First-principles data

| Compound | Space group | System | Theory | Remark | Harmonic wavenumber [cm-1] |
|---|---|---|---|---|---|
| otherwise H-covered Si(001)-2×1 | - | band of the Ge-H stretch of GeH bonded to Ge and two Si (one mode per cell) at the reacting site after the step NH3(g) → NH2* + H* (at the two atoms of one dimer (bare Ge and bare Ge)), 2.4 nm² cell | PBEsol | the product may have lower forms | 2017 |
| low quartz (silica) | - | defect pair of a phosphorus substitutional on silicon and an oxygen vacancy, charge -1, C1 symmetry, local vibrational mode: the 2nd highest of 2, mostly of atoms other than the defect's P, in a phonon gap | HSE06 at r²SCAN's lattice | its lab check passed, but had no case like this; may lie within the host's longitudinal optical band | 926 |
| 4H-SiC | P63mc | Sc on Si's site next to interstitial C, 4H polytype, charge -1, Cs symmetry, local vibrational mode: the 3rd highest of 3, mostly of atoms other than the defect's C, in a phonon gap | PBEsol at r²SCAN's lattice | its lab check passed, but had no case like this | 651 |
| hydroxylated α-Al2O3(0001), with 15.3 bridging OH per nm² | - | band of the bend of CH bonded to two C and Hf (mixed with the C-C stretch of CH bonded to two C and Hf; the highest in wavenumber of 8 such; one mode per cell) at the reacting site after the step O-H* + Hf(MeCp)2Me(OMe) → O-Hf(MeCp)2(OMe)* + CH4, 1.4 nm² cell | r²SCAN+rVV10 | such values missed their lab check in r2SCAN+rVV10; the product may have lower forms | 1443 |